Na8GaAl4HSi6BO26F [P1], (101) surface
functional: DFT-r2SCAN
surface energy: 1.07 J/m²

VNiPt intermetallic [Imm2, orthorhombic], (110)-oriented surface, no spin
functional: DFT-r2SCAN
surface energy: 2.25 J/m²

RhCu2Be3 intermetallic [P4/mmm, tetragonal], (001)-oriented surface
functional: DFT-r2SCAN
surface energy: 1.67 J/m²

AgCu2VTe4 (silver copper vanadium telluride) [P-42m, tetragonal], (001)-oriented surface
functional: r2SCAN+rVV10
remark: may be polar
surface energy: 0.57 J/m²

W4Te11SeO48 [P-1, triclinic], (111)-oriented surface
functional: DFT-r2SCAN
remark: may be polar
surface energy: 1.34 J/m²

Li2CuAsS4 [I-4], (101) surface
functional: DFT-r2SCAN
surface energy: 0.39 J/m²

tricobalt boride [Pnma, orthorhombic], (101)-oriented surface
functional: DFT-r2SCAN
surface energy: 2.61 J/m²

Zr3N [R-3c], (11-23) surface
functional: DFT-r2SCAN
surface energy: 1.84 J/m²

SrCaLaTaO6 [P21], (001) surface
functional: DFT-r2SCAN
surface energy: 1.18 J/m²

YOsIr intermetallic [Imma, orthorhombic], (121)-oriented surface
functional: DFT-r2SCAN
surface energy: 2.22 J/m²

Pt4ZnGa4Si3 [R3m], (10-14) surface
functional: DFT-r2SCAN
surface energy: 1.00 J/m²

SrTh3N4 [R-3m], (01-18) surface
functional: DFT-r2SCAN
surface energy: 0.96 J/m²

Pt2Zn intermetallic [P-3m1, trigonal], (0001)-oriented surface
functional: DFT-r2SCAN
surface energy: 0.99 J/m²

LaInSe (lanthanum indium selenide) [P4/nmm, tetragonal], (112)-oriented surface
functional: r2SCAN+rVV10
surface energy: 0.69 J/m²

ordered HfPtSn0.5Ge0.5 [I-42d, tetragonal], (100)-oriented surface
functional: r2SCAN+rVV10
surface energy: 2.28 J/m²

wurtzite AlP [P63mc], (10-10) surface
functional: DFT-r2SCAN
surface energy: 0.92 J/m²